PET-OMat-S (machine-learned potential) gives Ti8Al2C3N3 (P3m1) an E_form of -1.17 eV per atom.
In the lab, InS (Pnnm) shows a formation enthalpy of -0.7157 eV/atom (298.15 K). PBEsol predicts that tetragonal InS (I4/mcm) has an E_form of -0.45 eV per atom.
PBE predicts that Ta2Se5 (Cmmm) has an E_form of -0.39 eV per atom.
PBEsol gives tetragonal BaCaTiSnO₆ (I-4) (remark: doubtful: it includes the strain energy of another functional's geometry) an E_form of -2.71 eV per atom.